GAM run on Au4Cu3 in I4/mmm, neutral Cu vacancy (13-fold site), 35-atom cell, Cu-rich (remark: doubtful: it includes the strain energy of another functional's geometry) finished: formation enthalpy = 0.68 eV
r²SCAN-L run on intermetallic Yb2Sn in P63/mmc, point defect Xe_i^{0}, 36-atom cell, Sn-rich (remark: doubtful: it includes the strain energy of another functional's geometry) finished: formation enthalpy = 4.58 eV
HSE06 run on ScTe3 (scandium telluride), point defect V_Te^{0} (6-fold site) in a sheet, 32-atom cell, Sc-rich (remark: doubtful: it includes the strain energy of another functional's geometry) finished: formation enthalpy = -0.88 eV
LDA run on In6P2AsSb3 in Pmm2, point defect V_In^{0} (site 1 of 6), 24-atom cell, from the pure elements (remark: doubtful: it includes the strain energy of another functional's geometry) finished: formation enthalpy = 4.07 eV